Computed values

[rev-vdW-DF2//r2SCAN+rVV10] amorphous SiO₂ film surface with an areal OH density of 4.1/nm², reaction [C5H7O2]* + MoO2Cl2 → Cl* + [C5H7O2]MoO2Cl* at a full inhibitor layer of acetylacetone (enol) (bound by Hacac → C5H7O2* + H*; 0.7 per nm²), A = 1.45 nm² per cell (remark: not checked against measurements; one patch of a glass that a learned potential made; the slab has a lower form): apparent activation energy relative to the separated reactants = 0.57 eV, activation energy from the adsorbed state = 1.38 eV, energy change of reaction from isolated reactants to adsorbed products = 0.53 eV